First-principles data

Task: estimate the PET-OMAD-S (machine-learned potential) result for BaMg<sub>3</sub>O<sub>4</sub> (Cmmm) (remark: without LO-TO splitting).
Answer: top zone-centre optical mode 563 1/cm

Q: What does PET-OMat-S (machine-learned potential) give for Ni<sub>2</sub>As<sub>2</sub>O<sub>7</sub> (nickel pyroarsenate) (C2/m) (P = 15 GPa) (remark: without LO-TO splitting)?
A: The top zone-centre optical mode is 1061 1/cm.

Task: estimate the DFT-PBEsol result for TiSiO<sub>4</sub> (titanium orthosilicate) (Cmmm) (shear strain of +1.5% between the [010] and [001] directions) (remark: without LO-TO splitting).
Answer: top zone-centre optical mode 849 1/cm

Task: estimate the DFT-PBEsol result for Al5As4Sb (R3m) (remark: without LO-TO splitting).
Answer: top zone-centre optical mode 379 1/cm

Q: What does DFT-PBEsol give for Y2C3N6 (C2/m) (-1.2% biaxial strain in the (001) plane) (remark: without LO-TO splitting)?
A: The top zone-centre optical mode is 2090 1/cm.

Q: What does PET-OMat-S (machine-learned potential) give for InAl3PSb3 (Pmm2) (remark: without LO-TO splitting)?
A: The top zone-centre optical mode is 356 1/cm.

Task: estimate the DFT-r2SCAN result for Co5Pd (P-3m1) (at 10 GPa) (remark: without LO-TO splitting).
Answer: top zone-centre optical mode 304 1/cm

Q: What does DFT-PBEsol give for Mg<sub>3</sub>V<sub>2</sub>O<sub>8</sub> (magnesium orthovanadate) (Cmce) (+1.2% uniaxial strain parallel to [001]) (remark: without LO-TO splitting)?
A: The top zone-centre optical mode is 910 1/cm.

Q: What does PBE0+SOC give for Ba2AgAuO4 (C2/m) (+2.25% shear strain between [100] and [001]) (remark: without LO-TO splitting)?
A: The top zone-centre optical mode is 580 1/cm.

Task: estimate the HISS result for CsS<sub>2</sub>Sc (P6<sub>3</sub>/mmc) (-1.5% uniaxial strain parallel to [1-100]) (remark: without LO-TO splitting).
Answer: top zone-centre optical mode 389 1/cm

Task: estimate the DFT-r2SCAN result for Zn4SeSPo2 (I-4) (+1% uniaxial strain along [110]) (remark: without LO-TO splitting).
Answer: top zone-centre optical mode 277 1/cm

Q: What does PET-MAD-S 1.6 (machine-learned potential) give for Al<sub>2</sub>HfRu (F-43m) (remark: without LO-TO splitting)?
A: The top zone-centre optical mode is 326 1/cm.

Q: What does DFT-PBEsol give for SrSnV2O8 (P-3m1) (-3% biaxial strain in the (11-20) plane) (remark: without LO-TO splitting)?
A: The top zone-centre optical mode is 976 1/cm.

Task: estimate the PET-OMat-S (machine-learned potential) result for Cl<sub>6</sub>CsInRb<sub>2</sub> (R3) (remark: without LO-TO splitting).
Answer: top zone-centre optical mode 248 1/cm

Task: estimate the MACE-MPA-0 (machine-learned potential) result for BeOsSn (I4mm) (remark: without LO-TO splitting).
Answer: top zone-centre optical mode 390 1/cm

Q: What does DFT-PBEsol give for CoFe<sub>2</sub>Ge (P4/mmm) (remark: without LO-TO splitting)?
A: The top zone-centre optical mode is 292 1/cm.

Task: estimate the DFT-PBEsol result for Al<sub>3</sub>N<sub>2</sub>Sb (P3m1) (cell parameters taken from Al<sub>3</sub>N<sub>2</sub>As) (remark: without LO-TO splitting).
Answer: top zone-centre optical mode 750 1/cm

Q: What does PET-OMAD-S (machine-learned potential) give for BaCa<sub>3</sub>Ge<sub>4</sub>Zn<sub>4</sub> (C2/m) (-2.4% strain along [001], no Poisson relaxation) (remark: without LO-TO splitting)?
A: The top zone-centre optical mode is 251 1/cm.

Task: estimate the r2SCAN+D3(BJ) result for AlAs<sub>6</sub>Ga<sub>4</sub>Y (P3m1) (remark: without LO-TO splitting).
Answer: top zone-centre optical mode 368 1/cm

Task: estimate the DFT-HSE06 result for Au<sub>3</sub>LiLu<sub>4</sub> (P4/mmm) (remark: without LO-TO splitting).
Answer: top zone-centre optical mode 336 1/cm

Q: What does PET-OMat-S (machine-learned potential) give for antiperovskite tetracobalt nitride (-1% uniaxial strain parallel to [111]) (remark: without LO-TO splitting)?
A: The top zone-centre optical mode is 630 1/cm.

Task: estimate the DFT-PBEsol result for AgF<sub>6</sub>NaTi (P312) (remark: without LO-TO splitting).
Answer: top zone-centre optical mode 569 1/cm

Q: What does DFT-PBEsol give for CuMo<sub>3</sub> (P2/m) (cell parameters taken from Mo<sub>3</sub>Ag) (remark: without LO-TO splitting)?
A: The top zone-centre optical mode is 202 1/cm.

Task: estimate the DFT-r2SCAN result for Al<sub>2</sub>As<sub>3</sub>Ga<sub>4</sub>P<sub>3</sub> (P-4m2) (+4.5% uniaxial strain parallel to [100]) (remark: without LO-TO splitting).
Answer: top zone-centre optical mode 426 1/cm

Q: What does optB88-vdW give for alpha-SnO (P4/nmm) (remark: without LO-TO splitting)?
A: The top zone-centre optical mode is 430 1/cm.

Q: What does r2SCAN+rVV10 give for Hf<sub>2</sub>S<sub>3</sub>Se<sub>3</sub>V (P3m1) (remark: without LO-TO splitting)?
A: The top zone-centre optical mode is 339 1/cm.

Task: estimate the DFT-r2SCAN result for FeMn<sub>3</sub>Ni<sub>2</sub> (P4/mmm) (+3% biaxial strain parallel to (110)) (remark: without LO-TO splitting).
Answer: top zone-centre optical mode 290 1/cm

Task: estimate the SG4 result for FeSi2 (P4/mmm) (remark: without LO-TO splitting).
Answer: top zone-centre optical mode 555 1/cm

Q: What does DFT-PBEsol give for As<sub>2</sub>La<sub>3</sub>P (Immm) (remark: without LO-TO splitting)?
A: The top zone-centre optical mode is 224 1/cm.

Task: estimate the DFT-r2SCAN result for Cu<sub>2</sub>GaZr (Fm-3m) (remark: without LO-TO splitting).
Answer: top zone-centre optical mode 214 1/cm

Task: estimate the DFT-PBEsol result for InSb<sub>2</sub>Te (P-1) (-1% biaxial strain parallel to (010)) (remark: without LO-TO splitting).
Answer: top zone-centre optical mode 154 1/cm

Q: What does DFT-HSE06 give for Ti2RhPtPb2 (P-6m2) (on the lattice of Ti2RhPtAl2) (remark: without LO-TO splitting)?
A: The top zone-centre optical mode is 284 1/cm.